{"formula": "Rb3TeO3F3", "sg": "R3", "xc": "LDA", "calculated band-gap energy [eV]": 2.6}
{"formula": "HfScB4", "sg": "P6/mmm", "case": "2 + 2 superlattice", "xc": "PBEsol", "phonon-induced electrical resistivity parallel to the basal plane at 300 K [micro-ohm cm]": 9.504, "phonon resistivity ρ_ph parallel to c at T = 300 K [micro-ohm cm]": 16.45, "electron mean free path λ (300 K) [nm]": 16.21}
{"formula": "Sr3CaS4", "sg": "P4/mmm", "xc": "MVS", "remark": "doubtful", "m_e* [m_0]": 0.42}
{"formula": "MgSn2", "sg": "R32", "xc": "LDA", "average volume per atom [A^3/atom]": 24}
{"formula": "YRh3Al2", "sg": "P6/mmm, No. 191", "xc": "HSE06", "remark": "without LO-TO splitting", "ω_max(Γ) [cm^-1]": 418}
{"formula": "Cs2KRbSeS", "sg": "I212121, No. 24", "xc": "GAM", "remark": "doubtful", "hole eff. mass (directional harmonic avg.) [m_0]": 2.595}
{"formula": "TaNbCo3Cu", "sg": "R3m", "xc": "PBEsol", "formation energy [eV per atom]": -0.1}
{"formula": "CaPdCuGa", "sg": "R3m, No. 160", "xc": "HSE06", "remark": "doubtful: it includes the strain energy of another functional's geometry", "formation energy [eV per atom]": -0.6}
{"formula": "K2Li2TiSe4", "sg": "C2/m, No. 12", "xc": "r2SCAN+D3(BJ)-ATM", "remark": "doubtful", "m_e* [m_0]": 0.51}
{"formula": "LiTaIrAl", "sg": "F-43m", "case": "+1.5% biaxial strain in the (001) plane", "xc": "PBEsol", "lowest zone-centre optic mode frequency (negative when imaginary) [cm^-1]": 164.5}
{"formula": "SrPd2In", "sg": "P63/mmc", "xc": "PET-OMat-S (machine-learned potential)", "remark": "without LO-TO splitting", "ω_max(Γ) [cm^-1]": 171}
{"formula": "Na2LiAg2AuC6", "sg": "C2, No. 5", "xc": "HSE06", "formation energy [eV per atom]": 0.3}
{"formula": "ordered PbSe0.75S0.25", "sg": "Pm-3m, No. 221", "xc": "PET-OMAD-S (machine-learned potential)", "average volume per atom [A^3/atom]": 28}
{"formula": "CsMgZn3As3", "sg": "Pmm2, No. 25", "xc": "MACE-MPA-0 (machine-learned potential)", "lowest zone-centre optic mode frequency (negative when imaginary) [cm^-1]": 40.38}
{"formula": "LuAgOSe", "sg": "P4/nmm", "xc": "rMS-RPBEl", "remark": "doubtful: it includes the strain energy of another functional's geometry", "formation energy [eV per atom]": -1.8}
{"formula": "MgGa2SiN4", "sg": "I-42m, No. 121", "case": "at 9 GPa", "xc": "PBEsol", "static k value": 9}
{"formula": "Ni2AuGa", "sg": "Fm-3m, No. 225", "xc": "BEEF-vdW", "average volume per atom [A^3/atom]": 14}
{"formula": "Mg2CdO3", "sg": "P-3m1, No. 164", "case": "at 2 GPa", "xc": "LDA", "average volume per atom [A^3/atom]": 10}
{"formula": "ordered Hg0.25Zn0.75S", "sg": "Amm2, No. 38", "xc": "PBEsol", "lowest zone-centre optic mode frequency (negative when imaginary) [cm^-1]": 30.49, "κ_l,avg (300 K) [W/(m·K)]": 4.063, "lattice thermal conductivity (κ_xx + κ_yy + κ_zz)/3 at 300 K with one isotope per element [W/(m·K)]": 4.205}
{"formula": "Ga2SeTe2", "sg": "Imm2", "xc": "r2SCAN", "average volume per atom [A^3/atom]": 30}
{"formula": "SnSe2O6", "sg": "P21/c, No. 14", "case": "+2.4% (100) biaxial strain", "xc": "HSE06", "calculated minimum direct band gap [eV]": 5.161, "ΔE vs. the undeformed cell [meV atom⁻¹]": 2.174, "average in-plane normal stress (+ tensile, − compressive) [GPa]": 0.927}
{"formula": "WIr2Cu", "sg": "I4/mmm", "xc": "PBEsol", "lowest zone-centre optic mode frequency (negative when imaginary) [cm^-1]": 133.5}
{"formula": "CdZn6S7", "sg": "R3m, No. 160", "xc": "r2SCAN", "average volume per atom [A^3/atom]": 20}
{"formula": "La2Rh", "sg": "R-3m, No. 166", "xc": "r2SCAN", "cell parameter a [Å]": 4.252, "unit cell dimension c [Å]": 18.46, "calculated density [g/cm3]": 6.562, "mean nearest-neighbour distance [Å]": 2.874}
{"formula": "Zr2Co", "sg": "I4/mmm", "xc": "r2SCAN+SOC", "total magnetic moment per atom [μ_B/atom]": 0.5}
{"formula": "RbPbIrH6", "sg": "P3m1, No. 156", "case": "constrained to the KPbIrH6 lattice", "xc": "PBEsol", "remark": "without LO-TO splitting", "ω_max(Γ) [cm^-1]": 2044}
{"formula": "MgS", "sg": "P42/mnm, No. 136", "case": "-1% (110) biaxial strain", "xc": "r2SCAN", "ΔE vs. the undeformed cell [meV atom⁻¹]": 1.522, "average in-plane normal stress (+ tensile, − compressive) [GPa]": -1.015}
{"formula": "1T-TiS2", "sg": "P-3m1, No. 164", "case": "[11-20]–[1-100] shear strain: +1.12%", "xc": "GFN1-xTB (tight binding)", "remark": "without LO-TO splitting", "ω_max(Γ) [cm^-1]": 312}
{"formula": "CdGaSbSe", "sg": "R3m", "xc": "PBEsol", "remark": "doubtful: it relaxed to a cell whose proportions differ from the given one's by over 8%", "average volume per atom [A^3/atom]": 28}
{"formula": "Ag5Sn", "sg": "C2, No. 5", "case": "-3% biaxial strain parallel to (100), zero out-of-plane strain", "xc": "r2SCAN", "calculated band-gap energy [eV]": 0.0}
{"formula": "CrPd2", "sg": "Fmmm", "xc": "HSE06", "average volume per atom [A^3/atom]": 15}
{"formula": "Lu4SiGe3O14", "sg": "R-3m, No. 166", "xc": "PBEsol", "average volume per atom [A^3/atom]": 10}